DFT results

ScAuO3 (space group No. 65), neutral Au(i) defect, supercell of 30 atoms
functional: r2SCAN
maximum host-atom displacement Δr_max: 1.254 angstrom

In2GaAl3P6 (space group No. 6), neutral In(i) defect, supercell of 24 atoms
functional: r2SCAN
maximum host-atom displacement Δr_max: 2.192 angstrom

Zr2AuAg (space group P4/mmm), neutral C interstitial, 32-atom cell
functional: r2SCAN
maximum host-atom displacement Δr_max: 0.190 angstrom

BaOsCoO6 (space group No. 149), neutral F(i) defect, supercell of 27 atoms
functional: r2SCAN
maximum host-atom displacement Δr_max: 0.431 angstrom

In8P5As2Sb (space group No. 38), neutral H(i) defect, supercell of 32 atoms
functional: r2SCAN
maximum host-atom displacement Δr_max: 0.642 angstrom

In7GaSe6S2 (space group No. 156), neutral S(i) defect, supercell of 48 atoms
functional: r2SCAN+D3(BJ)
maximum host-atom displacement Δr_max: 1.126 angstrom

β-nickel oxalate, neutral Va(C) defect, supercell of 28 atoms
functional: r2SCAN
remark: not the ground state
maximum host-atom displacement Δr_max: 1.101 angstrom

GdPd2O4 (space group No. 88), neutral Va(O) defect, supercell of 28 atoms
functional: PBEsol
maximum host-atom displacement Δr_max: 0.170 angstrom

LuCuO2 (space group No. 194), neutral He(i) defect, supercell of 32 atoms
functional: HSE06
maximum host-atom displacement Δr_max: 0.315 angstrom

Pd3S8 (space group No. 148), neutral Pd(i) defect, supercell of 33 atoms
functional: r2SCAN
maximum host-atom displacement Δr_max: 0.059 angstrom

LaAu2AgAl2 (space group No. 164), neutral C(i) defect, supercell of 24 atoms
functional: r2SCAN
maximum host-atom displacement Δr_max: 0.324 angstrom

RbNiInCl6 (space group No. 149), neutral Cl(i) defect, supercell of 27 atoms
functional: r2SCAN
remark: doubtful
maximum host-atom displacement Δr_max: 0.159 angstrom

Cd6Zn2SSe7 (space group No. 156), neutral S(i) defect, supercell of 48 atoms
functional: r2SCAN
maximum host-atom displacement Δr_max: 1.060 angstrom

TiNbAlC (space group No. 164), neutral Ti(i) defect, supercell of 32 atoms
functional: r2SCAN
maximum host-atom displacement Δr_max: 2.527 angstrom

La2VIr4Si3 (space group No. 115), neutral Ir(i) defect, supercell of 30 atoms
functional: r2SCAN
maximum host-atom displacement Δr_max: 0.544 angstrom

CdZn3S3Te (space group No. 8), neutral Te(i) defect, supercell of 32 atoms
functional: r2SCAN
maximum host-atom displacement Δr_max: 1.599 angstrom

SnSSe (space group No. 160), neutral H(i) defect, supercell of 24 atoms
functional: r2SCAN
maximum host-atom displacement Δr_max: 0.308 angstrom

Ru2CoAl3 (space group No. 129), neutral C(i) defect, supercell of 24 atoms
functional: r2SCAN
maximum host-atom displacement Δr_max: 0.379 angstrom

IrPd3Ni4Si8 (space group No. 8), neutral H(i) defect, supercell of 32 atoms
functional: r2SCAN
maximum host-atom displacement Δr_max: 0.161 angstrom

Ni2AgAl3 (space group No. 123), neutral N(i) defect, supercell of 24 atoms
functional: r2SCAN
maximum host-atom displacement Δr_max: 0.523 angstrom

Ti3NbCo8 (space group No. 8), neutral Va(Co) defect (site 1 of 4), supercell of 36 atoms
functional: r2SCAN
maximum host-atom displacement Δr_max: 0.224 angstrom

tantalum pentoxide (space group No. 65), neutral O(i) defect, supercell of 28 atoms
functional: PBEsol
maximum host-atom displacement Δr_max: 0.725 angstrom

Sr2CdO3 (space group No. 71), neutral O(i) defect, supercell of 30 atoms
functional: r2SCAN
maximum host-atom displacement Δr_max: 0.708 angstrom

K2NaRhH6 (space group No. 164), neutral K(i) defect, supercell of 30 atoms
functional: r2SCAN
maximum host-atom displacement Δr_max: 2.116 angstrom

LaAl2C2 (space group No. 164), neutral C(i) defect, supercell of 30 atoms
functional: r2SCAN
maximum host-atom displacement Δr_max: 0.480 angstrom

HfTiGe2O8 (space group No. 3), neutral H(i) defect, supercell of 24 atoms
functional: r2SCAN
maximum host-atom displacement Δr_max: 0.182 angstrom

TiSnTaS6 (space group No. 8), neutral Sn(i) defect, supercell of 27 atoms
functional: r2SCAN+D3(BJ)
maximum host-atom displacement Δr_max: 0.646 angstrom

NiRhF6 (space group No. 149), neutral F(i) defect, supercell of 24 atoms
functional: r2SCAN
maximum host-atom displacement Δr_max: 1.530 angstrom

KAgCl3 (space group No. 15), neutral Ag(i) defect, supercell of 30 atoms
functional: r2SCAN
maximum host-atom displacement Δr_max: 0.473 angstrom

GeSi15 (space group No. 38), neutral He(i) defect, supercell of 32 atoms
functional: r2SCAN
maximum host-atom displacement Δr_max: 0.042 angstrom

NbW2ReSe8 (space group No. 44), neutral F(i) defect, supercell of 24 atoms
functional: r2SCAN+D3(BJ)
maximum host-atom displacement Δr_max: 0.173 angstrom

V5B2P (space group No. 140), neutral H(i) defect, supercell of 32 atoms
functional: r2SCAN
maximum host-atom displacement Δr_max: 0.021 angstrom